Computed values

* GeO2 (Pa-3, No. 205): AM05 Poisson's ratio (Voigt–Reuss–Hill average) 0.249, aggregate compressional wave velocity V_P 8.317 km/s, polycrystalline transverse sound velocity 4.808 km/s, elastic Debye temperature θ_D 772.8 K [measured: GeO2 (amorphous): Poisson's ratio = 0.21, longitudinal speed of sound = 3510 m/s, transverse speed of sound = 2.21 km/s (290 K), Debye temperature = 309 K (low-temperature limit)]
* Lu4NO3 (Pm-3m, No. 221): GAM Poisson's ratio (Voigt–Reuss–Hill average) 0.273, aggregate compressional wave velocity V_P 4.345 km/s, polycrystalline transverse sound velocity 2.430 km/s, elastic Debye temperature θ_D 334.1 K
* HfBi (P213): r2SCAN Poisson's ratio (Voigt–Reuss–Hill average) 0.316, aggregate compressional wave velocity V_P 3.447 km/s, polycrystalline transverse sound velocity 1.788 km/s, elastic Debye temperature θ_D 206.9 K
* Nb6WSi (Pm-3, No. 200): PBEsol Poisson's ratio (Voigt–Reuss–Hill average) 0.322, aggregate compressional wave velocity V_P 5.747 km/s, polycrystalline transverse sound velocity 2.947 km/s, elastic Debye temperature θ_D 384.0 K